Computed values

At the HISS level, red bronze Mo3KO9 (structure optimized with r2SCAN+U) shows a theoretical smallest direct gap of 1.36 eV.
At the HSE06 level, HT-lithium cobalt oxide (structure optimized with r2SCAN+U) shows a theoretical smallest direct gap of 4.31 eV.